Simulation summary

At the ωB97M-V//r²SCAN+rVV10 level, the reaction Al* + 3 F* + SiI4(g) → Al vacancy + AlF2I(g) + SiFI3(g) at a top Al atom (originally bonded to 4 F and 2 O) on a-AlOF (on a reconstructed surface, cell area 1.39 nm²) (remark: r2SCAN+rVV10 missed its lab check on which materials etch; one site of one small amorphous model) shows an overall reaction energy, normalised to the number of atoms removed of 5.14 eV. According to HISS, regular O atom near the a-Al2O3/a-InGa3Zn2O8 interface (1.9 Å into the amorphous Al2O3 from interface 1, total charge +1, reaction: O-H → H on another O, sought towards the channel's middle) (remark: one path at one site in one model; may include a change elsewhere in the stack; not checked against measurements) has a ΔE‡ (forward) of 1.08 eV, an ETS − EFS of 0.67 eV and an energy difference between final and initial states, E_f − Ei of 0.41 eV. According to HSE06 ΔSCF on r²SCAN+rVV10 geometries, an N atom (bonded to 2 C and Hf, and to Hf of the surface) of intact adsorbed HfCp(NMe2)3 on a-HfO2 functionalized with OH at 6.7 groups/nm² (adsorbate coverage of 0.84 per nm²) (remark: not checked against measurements; one small patch, and a learned potential made the glass; at best metastable, as a reacted form is lower; a bond of the surface opens) has a XPS N 1s chemical shift referenced to N bonded to 2 C and one Hf in gaseous tris(dimethylamido)cyclopentadienylhafnium of -0.12 eV. At the HSE06 + transition-state theory with a kT/h prefactor level, a Si DB backed by three Si atoms near the Si(001)/HfO2 interface (0.7 Å into the Si from interface 2, the lower (001) face of Si against HfO2, total charge 0, reaction: Si-H → bare Si + H in a nearby bond) (remark: one path at one site in one model; the atom ends bonded to another, not bare; the products have a lower arrangement; this method missed its lab check) shows a log10 of the ZPE-corrected reverse rate constant in s⁻¹ at 125 °C of 6.9 and a log10 of the ZPE-corrected reverse rate constant in s⁻¹ at 400 °C of 9.6. According to scalar-relativistic LDA, a free pair of neutral oxygen and sulfur atoms (lowest state found, head-on (180° c.m. scattering), c.m. energies) (remark: not checked against measurements) has a closest-approach distance at 1000 eV of 0.3292 Å and a closest-approach distance at 3000 eV of 0.1993 Å. At the PBEsol at r²SCAN's lattice level, Ti on Si's site next to interstitial C in 4H-SiC (space group P63mc) (4H polytype, charge 0, Cs symmetry) shows a bond length r(C–C) in the defect center of 1.351 Å. According to transition-state theory on optB88-vdW//r²SCAN+rVV10 (no better than guessing on published processes), the initial uptake of MoO2Cl2 after the inhibitor (dimethylamino)trimethylsilane (100 Pa; a layer with a one-molecule gap in each cell wherever it stays) on clean Ru(0001) vs. amorphous HfO2 with 6.7 OH/nm² (at 10 Pa precursor) (remark: r2SCAN+rVV10 missed its lab check on sticking probabilities; first steps on ideal surfaces, not a film's selectivity; one patch of a glass that a learned potential made; this approach missed its lab check on selectivity; uptake on Ru(0001) may be too high) has a log10 of the uptake selectivity for Ru(0001) over HfO2 (ratio of rates) at 250 °C of 0.0. At the r²SCAN level, a suspended (0001)-oriented film, 0.72 nm in thickness, of hexagonal tantalum mononitride (space group P-6m2, #187) (5 atomic layers, symmetric Ta termination) (remark: not checked against measurements; magnetic here, unlike the bulk, perhaps spuriously) shows an energy per atom relative to the bulk crystal at 0 K (excess atoms referenced to Ta metal) of 0.624 eV/atom and an E_excess/A_nominal at 0 K (surplus atoms vs. metallic Ta) of 3.35 J/m^2. At the a collision-limit estimate on r²SCAN-D4//PBE0-D3(BJ) with Lindemann falloff level, the gas-phase reaction BH2Br → BHBr + H (remark: not checked against measurements) shows a log10 of the upper-bound rate coefficient in s⁻¹ (300 °C, 100 Pa N2 buffer gas) of -25.7. According to ωB97M-V//ωB97X-D3(BJ), gaseous CaCl2 (name: calcium dichloride) (remark: not checked against measurements) has a vertical IP of 10.86 eV, an ionization energy (adiabatic) of 9.72 eV, an EA_vert of 0.70 eV, an EA_adiab of 0.92 eV and a first VDE of the corresponding monoanion of 1.16 eV. According to LAK on r²SCAN geometries, a Zn atom (with a share of the trapped electrons; neighbours O at 1.92, 1.96 and 2.02 Å; nearest metal In at 2.67 Å; 1.98 Å from the defect) at an O vacancy (charge 0; the missing O was bonded to 2 In and 2 Zn; nearest metals In at 2.0 Å, Zn at 2.0 Å, Zn at 2.1 Å, In at 2.4 Å and Zn at 3.4 Å) in a-InZnO (In:Zn = 1:2) (remark: such values missed their lab check; a learned potential made the glass; it may ionize in a larger cell; the sign means little, as η is near 1) has a nuclear quadrupole coupling constant C_Q of ⁶⁷Zn of -26.8 MHz and an electric field gradient asymmetry parameter of 0.97. According to r²SCAN, an O atom (bonded to 1 In, 1 Ga and 2 Zn; 2.81 Å from the defect) at an O vacancy (charge +2; the missing O was bonded to 1 In and 2 Ga; nearest metals Ga at 2.4 Å, Zn at 2.7 Å, Ga at 2.7 Å, In at 2.8 Å and Zn at 2.8 Å) in amorphous InGaZnO4 (cooled at 3 K/ps) (remark: not checked against measurements; a learned potential made the glass; without the cell's charged background, about 0.2 eV higher per unit of positive charge; with the core hole its sign may differ) has an initial-state contribution to the O 1s binding energy shift from the average over O atoms in the defect-free film of 0.62 eV and a change in the atom's initial-state O 1s binding energy on introducing the defect of 0.17 eV. According to GGA-PBEsol, the band of the symmetric C-H stretch of CH3 bonded to Ge (one mode per cell) at the reacting site after the step SiH3CH3(g) → SiH3* + CH3* (at neighbouring atoms of two dimers in one row (bare Ge and bare Ge)) on Si(001)-2×1 with all other surface sites capped by H (supercell cross-section 2.4 nm²) (remark: not checked against measurements; the product may have lower forms) has an absolute IR intensity A per cell (E-field perpendicular to the surface) of 1.5 km/mol. At the ωB97M-V/C-PCM//B3LYP-D4 level, the aqueous cleavage of the Ge-Ge bond of GeF3-GeH3 (a cluster model of germanium) by F⁻ (3 further explicit waters, etchant at 1 mol/L, an alternative to the lowest path found, associative path) (remark: this method missed its lab check; rough, as a constrained structure stands in for a saddle; ωB97M-V's barriers for Ge and SiGe are far above those from measured etch rates) shows a Gibbs free energy barrier at 25 °C (largest rise from the reactants or any preceding minimum) of 141.3 kJ/mol. At the GGA-PBEsol level, boron atoms randomly occupying silicon lattice sites in cubic cobalt disilicide (space group Fm-3m, #225) (4% of Si sites, equivalent to 2.9 per 100 total lattice sites) shows a typical nearest-neighbor distance d(B–B) of 4.16 Å, a typical distance d(B–Co) to the closest Co atom of 2.00 Å, a typical distance d(B–Si) to the closest Si atom of 2.28 Å, a typical nearest-neighbor distance d(Co–Co) of 3.63 Å, a typical distance d(Co–Si) to the closest Si atom of 2.27 Å and a typical nearest-neighbor distance d(Si–Si) of 2.57 Å. At the TASK on r²SCAN+rVV10 geometries level, a short-circuited Al(111)/wurtzite Al0.67Sc0.33N(0001)/Al(111) capacitor (8 cation planes thick, ordered alloy with zigzag chains of the rarer cation, fcc Al strained to fit the film, abrupt single-domain model, with 1/3 H added for each outermost cation at its top interface, polarized away from the top interface) (remark: not checked against measurements; an electrode reconstructed) shows an out-of-plane electric field in the film (negative when opposite to the polarization) of 1.4 MV/cm. According to transition-state theory on ωB97M-V//r²SCAN+rVV10, the reaction O-H* + HfCpCl3 → O-Hf(C5H5)Cl2* + HCl (HfCpCl3 = trichloro(cyclopentadienyl)hafnium) on amorphous TiO2 with 4.1 OH per nm² (1.46 nm² cell, gas at 10 Pa) (remark: not checked against measurements; one patch of a glass that a learned potential made; with estimated vibrations) has an Arrhenius activation energy for desorption of the gaseous product at 250 °C of 0.53 eV and a log10[k_des(product) (s⁻¹)] at 250 °C of 10.9. At the r²SCAN+rVV10//rev-vdW-DF2 level, SiI3OC(CH3)(CHC(CH3)(O))(ads) → acac(ads) + SiI3(ads) on NiSi(111) (Ni/Si-terminated) (acac: acetylacetonate) (remark: not checked against measurements; a lower, chelated state may have been missed) shows a reaction energy for separately adsorbed reactants and products of -1.22 eV. At the B2GP-PLYP-D3(BJ)//ωB97X-D3(BJ) level, the gas-phase dissociative ionization e⁻ + IrCp(C4H6) → Ir(C4H6)⁺ + Cp + 2 e⁻ (ligand: butadiene) (remark: not checked against measurements) shows an Eth (thermochemical, 0 K) of 11.91 eV. At the r²SCAN level, bulk GaAs (F-43m) in which Ge substitutes for 6.25% of the Ga (N_Ge = 1.4×10²¹ cm⁻³) (periodically repeated neutral dopants, lattice constants fixed at the undoped r2SCAN values, no SOC) (remark: the same calculation in HSE06 missed its lab check) shows a computed Eg(doped) − Eg(undoped), taken between host-like band edges of -0.186 eV. At the B3LYP-D4/C-PCM with no outer waters level, aqueous-phase [Ag(NH3)(H2O)3]+ (roughly tetrahedral, singlet) shows a r(O–H) for the most positive H of 0.970 Å, an E_ZPE of 280.8 kJ/mol and a co-ordination number of the silver centre of 4. According to HSE06+rVV10 on r²SCAN+rVV10 geometries, one Na atom on a free-standing octahedral (1T) ZrS2 monolayer missing one S atom from the upper face and a nearest S atom from the lower face (remark: not checked against measurements; the empty opening is metastable) has a through-plane migration barrier across the sheet from the landing site of 1.97 eV. At the HSE06 ΔSCF on r²SCAN+rVV10 geometries level, an S atom (bonded to 2 C) of intact adsorbed thiophene on bare, unpassivated (0001) surface of the α polymorph of Al2O3 (adsorbate coverage of 0.73 per nm²) (remark: not checked against measurements) shows a core-level S 2p3/2 binding-energy shift (relative to S bonded to 2 C in gaseous thiophene) of 0.14 eV. At the r²SCAN+rVV10 level, wurtzite-type BeO (stress-free, single domain) (remark: not checked against measurements) shows a C11 of 465 GPa, a C12 of 128 GPa, a C13 of 88 GPa, a C33 of 506 GPa and a C44 of 149 GPa.